When trigonal TiSiO4 (titanium orthosilicate) in P-3m1 (lattice parameters set to HfSiO4 values) is calculated with PBE0, the calculated lowest direct band-gap energy E_dir is 4.726 eV.

We ran GGA-PBEsol on trigonal Pb4CdSnTe6 in P-3m1 (remark: doubtful: it includes the strain energy of another functional's geometry) and found that its formation energy from the elements is -0.3 eV/atom.

When cubic SrTiO3 in Pm-3m (-1% biaxial strain in the (001) plane) is calculated with GGA-PBE, the calculated band gap is 1.8 eV. In experiments on unstrained SrTiO3 (Pm-3m), the band gap is 3.2 eV (298 K).

We ran GGA-PBE on SiO2 in Cc and found that its calculated band gap is 5.5 eV. When SiO2 (phase not stated) is measured, the band gap is 9.0 eV (300 K).